Calculated properties

SnPbSSe, neutral Sn-on-Pb antisite defect (Sn$_{Pb}$) in a sheet, supercell size: 36 atoms by LDA (remark: doubtful) => E$_{vac}$ − E$_{CBM}$ 3.68 eV